Compound  Case  Theory  Remark  Result
α-cristobalite SiO2(101) with 4.9 single silanols per nm²  band of the bend of OH bonded to Si (mixed with the motion of the slab's own bonds; Si-O stretch of OH bonded to Si; 2 modes per cell) at the reacting site before the step O-H* + SiH2I2 → O-SiH2I* + HI, 1.6 nm² cell  r²SCAN+rVV10  such values missed their lab check in r2SCAN+rVV10  intensity-weighted ⟨ν̃_harm⟩ 982 cm⁻¹; ν̃_harm with H replaced by ²H 770 cm⁻¹
clean Si(001)-2×1  band of the umbrella of GeH3 bonded to Ge (one mode per cell) at the reacting site after the step GeH4(g) → GeH3* + H* (at neighbouring atoms of two dimers in one row (bare Ge and bare Ge)), 2.4 nm² cell  rev-vdW-DF2  the product may have lower forms  harmonic frequency 736 cm⁻¹